Calculated properties

| Formula | Theory | Elastic stiffness C11 [GPa] | Elastic stiffness C12 [GPa] | Elastic stiffness C13 [GPa] | Elastic stiffness C22 [GPa] | Elastic stiffness C23 [GPa] | Elastic stiffness C33 [GPa] |
|---|---|---|---|---|---|---|---|
| alpha-O7V2Zn2 | r2SCAN | 57.0 | 39.4 | 39.4 | 147 | 74.5 | 142 |